DFT results

According to GGA-PBE, InGaO3 in R32, rhombohedral has an average ε∞ of 4.925 and a zero-frequency electronic refractive index (directional average) of 2.219.